Computed values

transition-state theory on rev-vdW-DF2//r²SCAN+rVV10 run on a-HfO2 (6.7 OH/nm²), HfCl4 adsorbed on a full inhibitor layer of hexafluoroacetylacetone (enol) (bound by Hhfac + OH* → C5HO2F6* + H2O; 2.5 per nm²), less one molecule per cell,, 1.19 nm² cell, gas at 10 Pa (remark: not checked against measurements; one patch of a glass that a learned potential made; the reference layer relaxed to a lower form; with estimated vibrations) finished: log10 of the equilibrium fractional coverage by the intact molecule at 250 °C, ignoring reactions = -3.0
rev-vdW-DF2//r²SCAN+rVV10 run on a-SiO2 (4.1 OH/nm²), reaction O-H* + Ir(MeCp)(chd) → O-Ir(MeCp)(chd·H)* (Ir(MeCp)(chd) = (1,3-cyclohexadiene)(methylcyclopentadienyl)iridium), 1.45 nm² cell (remark: not checked against measurements; one patch of a glass that a learned potential made; the slab has a lower form) finished: reaction energy with the products still adsorbed, referenced to the separated reactants = -0.93 eV
transition-state theory on optB88-vdW//r²SCAN+rVV10 run on clean W(110), reaction Mo(C6H6)2 → C12H11Mo* + H* (by C-H scission) at a full inhibitor layer of butanethiol (bound by BuSH → C4H9S* + ½ H2; 6.1 per nm²), less one molecule per cell,, 1.48 nm² cell, gas at 10 Pa (remark: not checked against measurements; from a constrained structure, not a true saddle; the inhibitors move aside, over an unknown barrier; the reference layer relaxed to a lower form; the top may be a constrained point on the way into the layer; with estimated vibrations) finished: log10 of the rate constant from the adsorbed state in s⁻¹ at 250 °C = -6.1, base-10 logarithm of the reverse rate coefficient in s⁻¹ at 250 °C = 8.3
transition-state theory on r²SCAN+rVV10 run on bare TiN(100), reaction C6H9* + H2 → BuCCH + H* at a full inhibitor layer of 1-hexyne (bound by BuCCH → C6H9* + ½ H2; 5.6 per nm²), 1.78 nm² cell, gas at 10 Pa (remark: this method missed its lab check on layers' densities and losses; may be too slow, as its settled product isn't used) finished: common logarithm of the net per-site reaction rate in s⁻¹ at 150 °C, competition from other reactions ignored = -10.5, common logarithm of the net per-site reaction rate in s⁻¹ at 250 °C, competition from other reactions ignored = -6.9, common logarithm of the net per-site reaction rate in s⁻¹ at 350 °C, competition from other reactions ignored = -4.5, common logarithm of the net per-site reaction rate in s⁻¹ at 450 °C, competition from other reactions ignored = -2.8
transition-state theory on optB88-vdW//r²SCAN+rVV10 run on clean Ru(0001), reaction C4H9S* → C4H9* + S* at a full inhibitor layer of butanethiol (bound by BuSH → C4H9S* + ½ H2; 5.7 per nm²), 1.57 nm² cell (remark: r2SCAN+rVV10 missed its lab check on layers' densities and losses; the loss may only thin the layer; the product can fall back, so it assumes a further step that takes 1 s; the products may lie far above their lowest places; with estimated vibrations) finished: common logarithm of the net per-site reaction rate in s⁻¹ at 150 °C, competition from other reactions ignored = -2.2, common logarithm of the net per-site reaction rate in s⁻¹ at 250 °C, competition from other reactions ignored = -1.9, common logarithm of the net per-site reaction rate in s⁻¹ at 350 °C, competition from other reactions ignored = -1.6